compound & symmetry & system & functional & remark & result & measured \\
\hline
monoclinic ordered Cd0.5Zn0.5WO4 & P2, #3 & - & PBE & - & electron effective mass 1.94 mₑ & - \\
trigonal ordered Sn0.75Ge0.25SSe & P3m1, #156 & - & PBE+D3(BJ) & - & minimum optical phonon frequency ω_min at the Γ point (imaginary modes negative) 65.89 cm⁻¹ & - \\
Ta2O5 & Cmmm & neutral O vacancy (site 1 of 3), 28-atom cell & LDA & doubtful: the moment doesn't fit the electron count, so bands are partly filled on this k-mesh & theoretical widest gap in the density of states around EF 2.164 eV; theoretical ε(lowest unoccupied) − ε(highest occupied) 0.000 eV & undoped Ta2O5 (phase not stated): band gap = 3.9 eV \\
trigonal TiTaWN3 (titanium tantalum tungsten nitride) & P3m1, #156 & C substitutional on N (C_N) (next to 3 Ta and 3 W), 1 in 12 & PBEsol & - & DOS within ~0.4 eV of EF 0.313 states/eV per atom & - \\
bridgmanite (MgSiO3) & - & - & LDA & - & theoretical minimum vertical band gap 6.308 eV & MgSiO3 (enstatite, Pbca): band gap = 8.8 eV (300 K, normal-incidence specular reflectance) \\
BaSnGe2 & Cmcm & (001) surface, 5.2 Å film & LDA & - & surface energy γ 0.59 J/m2 & - \\
CdAsP & I212121 & - & LDA & - & theoretical Eg 0.46 eV & - \\
Ga2CO & R3m & (11-20) surface, 4.9 Å film & PBEsol & doubtful & DOS within ~0.2 eV of EF 0.127 states/eV per atom & - \\
Ta3Al5 & P4/mmm & Si substituting for Al (next to 8 Al and 4 Ta), 5% Si & PBEsol & - & DOS within ~0.4 eV of EF 0.444 states/eV per atom & - \\
cubic ordered AlAs0.75P0.25 & P-43m, #215 & - & PBE & - & theoretical Eg 1.50 eV & - \\
rhombohedral Zr4C3N & R-3m, #166 & (11-20) slab, 8.3 Å film & r2SCAN & - & DOS within ~0.2 eV of EF 0.263 states/eV per atom & - \\
L12 NbZn3 & - & neutral vacancy on the Nb sublattice (V_Nb), 32-atom cell, Zn-rich & PET-MAD-S 1.6 (machine-learned potential) & - & E_f 1.30 eV & - \\